First-principles data

Calculations on La(OH)2I (P21/m) with r²SCAN yield a splitting of the top two valence bands of 0.00 eV.